monoclinic RnF3 (No. 14) by rVV10 => lowest Γ-point phonon frequency excluding acoustic modes (imaginary reported as negative) 31.36 1/cm
orthorhombic BaAgCuSe2 (No. 67) by PBEsol => lowest Γ-point phonon frequency excluding acoustic modes (imaginary reported as negative) -45.08 1/cm
tetragonal Co8Pt (No. 139) by PBEsol => lowest Γ-point phonon frequency excluding acoustic modes (imaginary reported as negative) 127.5 1/cm
monoclinic Ni3Cu2Al (No. 12) by PET-OMat-S (machine-learned potential) => lowest Γ-point phonon frequency excluding acoustic modes (imaginary reported as negative) 127.8 1/cm
tetragonal CaAgSn2 (No. 129) by PBEsol => lowest Γ-point phonon frequency excluding acoustic modes (imaginary reported as negative) 32.93 1/cm
tetragonal Sr2ErPt4Si3 (No. 115) by PET-OMat-S (machine-learned potential) => lowest Γ-point phonon frequency excluding acoustic modes (imaginary reported as negative) 41.58 1/cm
rhombohedral VCoSi (No. 166) by HSE06 => lowest Γ-point phonon frequency excluding acoustic modes (imaginary reported as negative) 193.2 1/cm
Cd5Cu3 (I4mm) by PET-MAD-S 1.6 (machine-learned potential) => lowest Γ-point phonon frequency excluding acoustic modes (imaginary reported as negative) 14.47 1/cm
tetragonal TaRuCo2 (No. 123), under uniaxial strain of -1.2% in the [100] direction by PBEsol => lowest Γ-point phonon frequency excluding acoustic modes (imaginary reported as negative) 140.8 1/cm
rhombohedral CoAl6 (No. 166) by EAM (force field) => lowest Γ-point phonon frequency excluding acoustic modes (imaginary reported as negative) 55.42 1/cm
tetragonal MnAu9Ni2 (No. 123) by PET-OMat-S (machine-learned potential) => lowest Γ-point phonon frequency excluding acoustic modes (imaginary reported as negative) 39.85 1/cm
trigonal BaCuSeO6 (No. 149) by MACE-MPA-0 (machine-learned potential) => lowest Γ-point phonon frequency excluding acoustic modes (imaginary reported as negative) 77.09 1/cm
orthorhombic Tb3ZrP4 (No. 65) by PET-OMat-S (machine-learned potential) => lowest Γ-point phonon frequency excluding acoustic modes (imaginary reported as negative) 93.71 1/cm
tetragonal Ru2RhNiAl4 (No. 99) by PBEsol => lowest Γ-point phonon frequency excluding acoustic modes (imaginary reported as negative) 98.38 1/cm
orthorhombic CaLaAlSn (No. 38) by PET-MAD-S 1.6 (machine-learned potential) => lowest Γ-point phonon frequency excluding acoustic modes (imaginary reported as negative) 95.60 1/cm
Np (P4/nmm), +1% biaxial strain in the (001) plane by PBEsol => lowest Γ-point phonon frequency excluding acoustic modes (imaginary reported as negative) 76.58 1/cm
MgCrO3 (Cmcm) by SevenNet-0 (machine-learned potential) => lowest Γ-point phonon frequency excluding acoustic modes (imaginary reported as negative) 77.85 1/cm
BeZn3Te3S (R3m) by PBEsol => lowest Γ-point phonon frequency excluding acoustic modes (imaginary reported as negative) 60.31 1/cm
orthorhombic Pd2GaPb3 (No. 42) by PBEsol => lowest Γ-point phonon frequency excluding acoustic modes (imaginary reported as negative) 44.04 1/cm
monoclinic C16H6S6 (No. 15) by r2SCAN+D3(BJ) => lowest Γ-point phonon frequency excluding acoustic modes (imaginary reported as negative) 37.02 1/cm
orthorhombic ordered Mo2Si0.5Ge0.5 (No. 26) by MACE-MPA-0 (machine-learned potential) => lowest Γ-point phonon frequency excluding acoustic modes (imaginary reported as negative) 66.65 1/cm
cubic Co3Sb (No. 221) by PBEsol => lowest Γ-point phonon frequency excluding acoustic modes (imaginary reported as negative) 156.1 1/cm
orthorhombic HfNiPb (No. 62) by PET-OMat-S (machine-learned potential) => lowest Γ-point phonon frequency excluding acoustic modes (imaginary reported as negative) 24.89 1/cm
monoclinic MoSn3S6Se2 (No. 12) by MACE-MPA-0 (machine-learned potential) => lowest Γ-point phonon frequency excluding acoustic modes (imaginary reported as negative) -67.29 1/cm
orthorhombic CClF3 (No. 36), under 4 GPa by HSE06+D3 => lowest Γ-point phonon frequency excluding acoustic modes (imaginary reported as negative) 51.58 1/cm
trigonal Sc3Au2Cu (No. 164) by MACE-MPA-0 (machine-learned potential) => lowest Γ-point phonon frequency excluding acoustic modes (imaginary reported as negative) 39.19 1/cm
orthorhombic GdCoGe3 (No. 31) by r2SCAN => lowest Γ-point phonon frequency excluding acoustic modes (imaginary reported as negative) 64.98 1/cm
cubic VTaMoIr (No. 216) by PET-OMat-S (machine-learned potential) => lowest Γ-point phonon frequency excluding acoustic modes (imaginary reported as negative) 139.8 1/cm
trigonal Mo3CrAl2C2 (No. 156) by SevenNet-0 (machine-learned potential) => lowest Γ-point phonon frequency excluding acoustic modes (imaginary reported as negative) 41.97 1/cm
SbN3 (R3) by PBEsol => lowest Γ-point phonon frequency excluding acoustic modes (imaginary reported as negative) 207.1 1/cm, strong-absorption onset (α = 10 μm⁻¹) 1.693 eV, 589 nm reflectivity 44.65 %, real part of the complex refractive index at 589 nm 3.731, k at 589 nm 2.140, real part of the complex refractive index at 193 nm 1.827
hexagonal Hf2RuAl3 (No. 194) by PBEsol => lowest Γ-point phonon frequency excluding acoustic modes (imaginary reported as negative) 73.93 1/cm
trigonal CuAuNiSn2 (No. 156) by PBEsol => lowest Γ-point phonon frequency excluding acoustic modes (imaginary reported as negative) 56.98 1/cm